Calculated properties

When TaNbBi2 (Imm2) is calculated with PBE, the lowest optical phonon at the zone centre (negative if imaginary) is 74.10 cm⁻¹.
We ran PBEsol on B11 TiAg (remark: without LO-TO splitting) and found that its highest zone-center phonon frequency is 301 cm⁻¹.
In experiments on unstrained CsTiBr3 (hexagonal, P63/mmc), a = 7.64, c = 6.16 Å. We ran PBE on CsTiBr3 (P63/mmc) (+3% uniaxial strain along [1-100]) and found that its lattice constant a is 8.144 Å, its lattice constant c is 5.992 Å, its density is 4.137 g/cm³, its mean distance to the nearest neighbour is 2.914 Å, its shortest distance from Cs to its first shell of neighbours is 3.836 Å and its longest distance from Cs to its first shell of neighbours is 4.095 Å.
We ran SevenNet-0 (machine-learned potential) on Au3CdSn (P3m1) and found that its volume is 22.3 Å³ per atom.